GGA-PBEsol predicts that Co_Ag at the 1/2⟨110⟩ edge dislocation in Ag [Fm-3m] (b = 1/2⟨110⟩, ξ ∥ ⟨112⟩, (111) glide plane, defect repeated periodically every 9.9 Å along the line) (remark: the same calculation in r2SCAN missed its lab check) has a binding energy to the dislocation (positive if they attract) of 0.12 eV.

dielectric-dependent r²SCAN hybrid on r²SCAN geometries predicts that Sn on Si's site at the Si core of the 90° Shockley partial in SiC [F-43m] (Burgers vector 1/6⟨112⟩, line along ⟨110⟩, glide plane (111), core structure: glide set, with the double-period reconstruction, one defect per 12.3 Å of line) (remark: the same calculation in r2SCAN missed its lab check in Si) has a binding energy to the dislocation (positive if they attract, charge 0) of 0.95 eV.

r²SCAN predicts that Li_i at the Ga core of the perfect 60° dislocation in GaP [F-43m] (Burgers vector 1/2⟨110⟩, line along ⟨110⟩, glide plane (111), core structure: glide set, with a 5/7 ring and a single period, one defect per 15.4 Å of line) (remark: this method missed its lab check in Si; the core shifts or is rebuilt, so it depends on the defects' spacing; includes the potential of a charged line, which depends on the cell) has a binding energy to the dislocation (positive if they attract, Fermi level at mid-gap, charge -1 at the core and +1 in the bulk) of 0.35 eV and a binding energy to the dislocation (positive if they attract, charge +1) of 0.03 eV.

dielectric-dependent r²SCAN hybrid on r²SCAN geometries predicts that Mo on Si's site at the Frank partial of interstitial type in Si [Fd-3m] (Burgers vector 1/3⟨111⟩, line along ⟨110⟩, fault plane (111), core structure: 5/7 ring, with every atom fourfold, one defect per 15.4 Å of line) (remark: the same calculation in r2SCAN missed its lab check) has a binding energy to the dislocation (positive if they attract, charge 0) of 1.38 eV.

r²SCAN predicts that Ge substituting for In at the P core of a 90° Shockley partial in InP [F-43m] (Burgers vector 1/6⟨112⟩, line along ⟨110⟩, glide plane (111), core structure: glide set, with the double-period reconstruction, one defect per 16.7 Å of line) (remark: this method missed its lab check in Si; includes the potential of a charged line, which depends on the cell) has a binding energy to the dislocation (positive if they attract, Fermi level 0.49 eV above the valence band) of 0.18 eV and a binding energy to the dislocation (positive if they attract, Fermi level 1.03 eV above the valence band) of 0.59 eV.

HSE06 on r²SCAN geometries predicts that Se_As substitutional defect at a 30° Shockley partial with As core in AsGa [F-43m] (Burgers vector 1/6⟨112⟩, line along ⟨110⟩, glide plane (111), core structure: glide set, with its core atoms paired along the line, one defect per 16.0 Å of line) (remark: the same calculation in r2SCAN missed its lab check in Si; includes the potential of a charged line, which depends on the cell) has a binding energy to the dislocation (positive if they attract, Fermi level at mid-gap, charge -1 at the core and +1 in the bulk) of 0.59 eV and a binding energy to the dislocation (positive if they attract, charge +1) of -0.03 eV.

GGA-PBEsol gives Ta-site Ru impurity at the mixed dislocation (b = 1/2⟨111⟩, character angle 71°) in Ta [Im-3m] (b = 1/2⟨111⟩, ξ ∥ ⟨111⟩, (110) glide plane, defect repeated periodically every 8.5 Å along the line) (remark: the same calculation in r2SCAN missed its lab check) a binding energy to the dislocation (positive if they attract) of 0.29 eV.

RPBE on PBEsol geometries predicts that Bi on W's site at the ⟨100⟩ edge dislocation in W [Im-3m] (Burgers vector ⟨100⟩, line along ⟨011⟩, glide plane (011), one defect per 8.9 Å of line) (remark: the same calculation in r2SCAN missed its lab check) has a binding energy to the dislocation (positive if they attract) of 3.20 eV.

dielectric-dependent r²SCAN hybrid on r²SCAN geometries gives C interstitial at the 30° Shockley partial dislocation in C [Fd-3m] (Burgers vector 1/6⟨112⟩, line along ⟨110⟩, glide plane (111), core structure: glide set, with its core atoms paired along the line, one defect per 10.1 Å of line) (remark: the same calculation in r2SCAN missed its lab check in Si) a binding energy to the dislocation (positive if they attract, charge 0) of 4.73 eV.

r²SCAN gives As_Se substitutional defect at a 30° Shockley partial with Se core in SeZn [F-43m] (dislocation with b = 1/6⟨112⟩ and u = ⟨110⟩ on the (111) slip plane, lowest-energy core found, one defect per 16.0 Å of dislocation) (remark: this method missed its lab check in Si) a binding energy to the dislocation (positive if they attract, charge 0) of 0.49 eV.

dielectric-dependent r²SCAN hybrid on r²SCAN geometries gives P substituting for Sb at the Ga core of a 30° Shockley partial in GaSb [F-43m] (Burgers vector 1/6⟨112⟩, line along ⟨110⟩, glide plane (111), core structure: glide set, with its core atoms paired along the line, one defect per 17.3 Å of line) (remark: the same calculation in r2SCAN missed its lab check in Si; an electronic state is unsure) a binding energy to the dislocation (positive if they attract, charge 0) of 0.20 eV.

HSE06 on r²SCAN geometries predicts that the aluminum vacancy in the arsenic core of the 30° Shockley partial in AlAs [F-43m] (Burgers vector 1/6⟨112⟩, line along ⟨110⟩, glide plane (111), core structure: glide set, with its core atoms paired along the line, one defect per 16.1 Å of line) (remark: the same calculation in r2SCAN missed its lab check in Si; includes the potential of a charged line, which depends on the cell) has a binding energy to the dislocation (positive if they attract, charge -2) of 1.30 eV, a binding energy to the dislocation (positive if they attract, charge +1) of 1.48 eV, a binding energy to the dislocation (positive if they attract, charge -1) of 1.22 eV and a binding energy to the dislocation (positive if they attract, charge -3) of 1.23 eV.